First-principles data

formula & symmetry & method & result \\
\hline
LaMg$_{5}$Ge$_{2}$ & Immm & r²SCAN & Ge 4p orbital occupancy per atom 4.0; occupied Ge 4p band center relative to the Fermi level -2.85 eV \\
Tl$_{2}$PaPuS$_{4}$ & P2/m & r2SCAN+rVV10 & Tl 6s orbital occupancy per atom 1.9; occupied Tl 6s band center relative to the Fermi level -5.87 eV; Tl 6p orbital occupancy per atom 0.9; Pa 6d orbital occupancy per atom 2.4; Pa 5f orbital occupancy per atom 1.8; occupied Pa 5f band center relative to the Fermi level -1.34 eV \\